Calculated properties

r²SCAN run on hexagonal MnSn (P6/mmm), Sn-119 Mossbauer data finished: average isomer shift relative to CaSnO3 or SnO2 = 1.97 mm/s
r²SCAN run on tetragonal InMg5Sn4 (P4/mmm), Sn-119 Mossbauer data finished: average isomer shift relative to CaSnO3 or SnO2 = 2.57 mm/s